## cubic BAs, Ti_i center, charge state +1, 3 unpaired electrons, free-carrier scattering neglected
HSE06 (partly with r2SCAN force constants) + T-matrix and Boltzmann transport results
remark: the same calculation in r2SCAN missed its lab check on dopants that give free carriers; leaves out scattering by the defect's spin or reorientation
phononic thermal conductivity at room temperature with 1 × 10¹⁷ defects per cubic centimeter: 1560 W/mK
κ_lat(300 K) at a defect concentration of 1×10¹⁸ cm⁻³: 1150 W/mK
lattice thermal conductivity κ_l (300 K, 1e19 defects/cm³): 430 W/mK
300 K lattice thermal conductivity at a defect density of 1E20 cm-3: 139 W/mK
lattice thermal conductivity (LTC) with 1 × 10^21 defects/cm^3 at room temperature: 58.0 W/mK

## (111) face of bare platinum, ordered monolayer of the sulfonic acid C4H10O3S (R-SO3H → RSO3* + ½ H2, R = butyl)
BEEF-vdW on rev-vdW-DF2 geometries results
remark: this kind of calculation missed its lab check; at one density or more, includes a rearrangement of the surface
packing density with the lowest energy per molecule among 3.75, 4.28 and 5: 4.28 molecules/nm²